Simulation summary

| Compound | Space group | Functional | Result |
|---|---|---|---|
| C26H28CdN4O8 | P-1 | r2SCAN+rVV10 | hole effective mass at 7° from the a axis 4.6 m₀; hole band mass in a direction inclined at 7° to [001] 15 m₀ |
| MnGa2S4 | #6 | r2SCAN | effective hole mass parallel to b 0.42 m₀; hole effective mass at 2° from the a* axis 5.3 m₀; hole band mass in a direction inclined at 2° to [001] 11 m₀ |
| GeO2 | Ima2 | r2SCAN | mh* along a 6.6 m₀; mh* along c 7.8 m₀; effective hole mass parallel to b 18 m₀ |
| C12H26Br2CaN6O8 | P-1 | r2SCAN+rVV10 | mh* along a 2.5 m₀ |
| NaLa2WO6 | P21/c | r2SCAN+U | effective hole mass parallel to b 32 m₀; hole effective mass at 5° from the a* axis 33 m₀ |
| BaAl4S7 | Pmn21 | r2SCAN | mh* along c 1.4 m₀; effective hole mass parallel to b 1.7 m₀; mh* along a 9.2 m₀ |
| CmH2At | R-3m | r2SCAN+rVV10 | mh (∥ ab) 0.62 m₀; mh* along c 15 m₀ |
| Na3Ag3Sb2 | #166 | r2SCAN+rVV10 | mh (∥ ab) 0.54 m₀; mh* along c 0.95 m₀ |
| CdCr2(P2O7)2 | P-1 | r2SCAN+U | hole effective mass at 8° from the a axis 2.2 m₀; hole band mass in a direction inclined at 16° to [001] 9.5 m₀; hole effective mass at 17° from the normal to the ac plane 11 m₀ |
| hexagonal LaCl3 | - | r2SCAN+rVV10 | mh (∥ ab) 3.4 m₀; mh* along c 1.7 m₀ |
| CsCN3O6 | #14 | r2SCAN | hole effective mass at 7° from [10−1] 17 m₀; hole effective mass at 16° from [101] 43 m₀; effective hole mass parallel to b 46 m₀ |
| Cs2TiI5 | #107 | r2SCAN+U+rVV10 | mh (∥ ab) 3.5 m₀ |